PET-MAD-S 1.6 (machine-learned potential) run on CaMo2O5 (P2_1/m) (remark: without LO-TO splitting) finished: highest zone-center phonon = 809 cm-1
PBEsol run on ZnTlAlS4 (I-4) finished: volume = 22 Å³/atom